Simulation summary

At the r2SCAN+U level, NiGeO3 (space group R-3) shows a theoretical smallest direct band-gap energy Eg,dir of 3.80 eV. According to HSE06, GaCsSCl2 (space group Pnma) has a theoretical smallest direct band-gap energy Eg,dir of 4.77 eV, a theoretical Eg^SOC of 4.75 eV, a ρ of 2.97 g/cm^3 and a decomposition energy (negative if stable) of -17 meV atom⁻¹. According to HSE06, AgScTeSe (space group P3m1) has a theoretical smallest direct band-gap energy Eg,dir of 1.84 eV. According to HSE06, Pb2ZrO6 (space group Cmmm) has a theoretical smallest direct band-gap energy Eg,dir of 1.16 eV and a ρ of 8.25 g/cm^3. At the HSE06+D3 level, CdAgRbTe2 (space group Pnma) shows a theoretical smallest direct band-gap energy Eg,dir of 1.28 eV, a theoretical Eg^SOC of 1.14 eV, a ρ of 5.95 g/cm^3 and a decomposition energy (negative if stable) of 43 meV atom⁻¹. At the r2SCAN level, NaZnAlS3 (space group Pmn21) shows a theoretical smallest direct band-gap energy Eg,dir of 2.69 eV. At the HSE06 level, Cs4SnBr6 (space group R-3c) shows a theoretical smallest direct band-gap energy Eg,dir of 4.15 eV and a theoretical Eg^SOC of 4.01 eV. At the r2SCANh level, LaSbS3 (space group P21/c) shows a theoretical smallest direct band-gap energy Eg,dir of 2.28 eV, a theoretical Eg^SOC of 2.23 eV, a ρ of 4.67 g/cm^3 and a decomposition energy (negative if stable) of 14 meV atom⁻¹.